Task: estimate the revPBE result for a neutral Br interstitial in BeBr2 (P3121) (27-atom cell).
Answer: net spin moment of the cell 1 μB and largest spin moment on one atom 0.315 μB